At the hybrid DFT (HSE06) level, Ba8Pt5 (Amm2) shows a N(E) within ~0.4 eV of EF of 0.494 states/eV per atom.
At the DFT (r2SCAN) level, Fe5Al6 (C2/m) (remark: doubtful: it relaxed to a cell whose proportions differ from the given one's by over 8%) shows a N(E) within ~0.4 eV of EF of 0.467 states/eV per atom, a spin polarisation near the Fermi level of -29.15 % and a maximum atom-resolved spin moment of 2.389 μB.
At the optB88-vdW level, neutral antisite Sc on the Sn sublattice (Sc_Sn) (5-fold site) in Ba2ScPd4Sn3 (P-4m2) (supercell size: 30 atoms) shows a N(E) within ~0.4 eV of EF of 0.649 states/eV per atom.
At the DFT (PBEsol) level, neutral antisite Cu on the Ni sublattice (Cu_Ni) in Ni3Cu3S8 (R-3m) (supercell size: 28 atoms) shows a N(E) within ~0.4 eV of EF of 0.655 states/eV per atom.
According to GAM, IrAgCu6 (P4/mmm) has a N(E) within ~0.4 eV of EF of 0.537 states/eV per atom.
At the rev-vdW-DF2 level, neutral antisite Mo on the S sublattice (Mo_S) (site 2 of 4) in ZrTaMo2S8 (P-6m2) (supercell size: 36 atoms) shows a N(E) within ~0.4 eV of EF of 0.462 states/eV per atom.
At the HSE12 level, substitutional P on the Te site (P_Te) in V2Te (P4/nmm) (sublattice concentration 1/8) shows a N(E) within ~0.4 eV of EF of 0.478 states/eV per atom.
At the optPBE-vdW level, a neutral La-site vacancy (V_La) (next to 14 Ga and 2 Mg) in Mg2La3Ga9 (C2/m) (supercell size: 28 atoms) shows a N(E) within ~0.4 eV of EF of 0.404 states/eV per atom.
According to DFT (PBEsol), Sc4BiTe2S (Pmmm) has a N(E) within ~0.4 eV of EF of 0.585 states/eV per atom.
According to DFT (r2SCAN), substitutional Co on the vanadium site (Co_V) in ZrVN2 (I41/amd) (sublattice concentration 1/8) (remark: not the ground state) has a N(E) within ~0.4 eV of EF of 0.488 states/eV per atom, a spin polarisation near the Fermi level of 52.90 %, a total spin magnetic moment of the cell of 17.51 μB and a maximum atom-resolved spin moment of 2.180 μB.
At the SOGGA level, a neutral Ge-site vacancy (V_Ge) (site 1 of 5) in ordered Ge2.5Si2.5C (P1) (supercell size: 48 atoms) shows a N(E) within ~0.4 eV of EF of 0.173 states/eV per atom.
According to DFT (r2SCAN), substitutional Br on the S site (Br_S) in AgCu2TiS4 (I-42m) (sublattice concentration 1/16) has a N(E) within ~0.4 eV of EF of 0.605 states/eV per atom.
According to DFT (PBEsol), substitutional Mo on the Al site (Mo_Al) in nickel aluminate (I41/amd) (sublattice concentration 1/8) (remark: doubtful) has a N(E) within ~0.4 eV of EF of 0.374 states/eV per atom, a spin polarisation near the Fermi level of -99.72 %, a total spin magnetic moment of the cell of 5 μB and a maximum atom-resolved spin moment of 1.443 μB.
According to LAK, Ga3B15P16O2 (P3) (pair in the far arrangement) has a N(E) within ~0.4 eV of EF of 0.094 states/eV per atom.
At the DFT (r2SCAN) level, neutral B in an interstitial position (B_i) in Zr4RhCo (I422) (supercell size: 24 atoms) shows a N(E) within ~0.4 eV of EF of 0.997 states/eV per atom.
According to r²SCAN+SOC, Sc3Pt2Au (P4/mmm) has a N(E) within ~0.4 eV of EF of 0.560 states/eV per atom.
According to hybrid DFT (HSE06), the neutral Ba self-interstitial (Ba_i) in Ba2Ag3ZnAl4 (P-4m2) (supercell size: 30 atoms) has a N(E) within ~0.4 eV of EF of 0.415 states/eV per atom.
At the DFT (r2SCAN) level, substitutional Al on the Sn site (Al_Sn) (site 1 of 4) in ordered Sn0.5Ge0.5 (R3m) (sublattice concentration 1/16) shows a N(E) within ~0.4 eV of EF of 0.134 states/eV per atom.
At the DFT (PBEsol) level, a neutral As-site vacancy (V_As) in ordered RhNiAs0.5P0.5 (P4mm) (supercell size: 24 atoms) (remark: doubtful: the average over energy may be far from the value at the Fermi level itself, and can even change the other way) shows a N(E) within ~0.4 eV of EF of 0.784 states/eV per atom.
According to r²SCAN+D3(BJ), Zn2In2PNO2 (Pm) has a N(E) within ~0.4 eV of EF of 0.064 states/eV per atom.
At the hybrid DFT (HSE06) level, RhAgP2O8 (C2/m) shows a N(E) within ~0.4 eV of EF of 0.009 states/eV per atom and a maximum atom-resolved spin moment of 0.575 μB.
According to DFT (PBEsol), Cd substituting for Si in C54 TiSi2 (Fddd) (3.12% Cd) has a N(E) within ~0.4 eV of EF of 0.405 states/eV per atom.
According to hybrid DFT (HSE06), Ti3VC3 (Cmcm) has a N(E) within ~0.4 eV of EF of 0.328 states/eV per atom.
At the DFT (r2SCAN) level, substitutional Cd on the Al site (Cd_Al) in MnCo2Al (Fm-3m) (sublattice concentration 1/8) shows a N(E) within ~0.4 eV of EF of 0.745 states/eV per atom, a spin polarisation near the Fermi level of -2.06 %, a total spin magnetic moment of the cell of 37.08 μB and a maximum atom-resolved spin moment of 3.091 μB.
At the BLYP level, substitutional vanadium on the W site (site 3 of 3) in W5Mo (P4/mmm) (sublattice concentration 1/20) shows a N(E) within ~0.4 eV of EF of 0.528 states/eV per atom.
At the DFT (PBEsol) level, TiPdSi (P-62m) shows a N(E) within ~0.4 eV of EF of 0.628 states/eV per atom.
According to vdW-DF-C09, ZrNi4Ag (F-43m) has a N(E) within ~0.4 eV of EF of 0.778 states/eV per atom.
At the hybrid DFT (HSE06) level, substitutional Zn on the Pt site (Zn_Pt) (site 1 of 3) in Ba2Pt4Ga3Sb (C222) (sublattice concentration 1/12) shows a N(E) within ~0.4 eV of EF of 0.322 states/eV per atom.
At the DFT (r2SCAN) level, the neutral Al self-interstitial (Al_i) in LaRuPd2Al4 (R-3m) (supercell size: 32 atoms) shows a N(E) within ~0.4 eV of EF of 0.399 states/eV per atom.
According to DFT (PBEsol), NbPd5Zn (P4/mmm) has a N(E) within ~0.4 eV of EF of 0.284 states/eV per atom.
According to SG4, a neutral Cu-site vacancy (V_Cu) (site 4 of 7) in Cu14ZnGe (Amm2) (supercell size: 48 atoms) has a N(E) within ~0.4 eV of EF of 0.310 states/eV per atom.
At the DFT (PBEsol) level, substitutional Au on the Ni site (Au_Ni) in MgTiNi4 (F-43m) (sublattice concentration 1/16) shows a N(E) within ~0.4 eV of EF of 0.857 states/eV per atom.